Compound, Space group, Case, Theory, Mean nearest-neighbour distance [Å], Slab thickness between the outermost nuclei [Å], Closest atom–atom distance [Å]
WCo, R-3m, "(11-20) surface, 6.7 Å film", r2SCAN, 2.475, 5.126, 2.339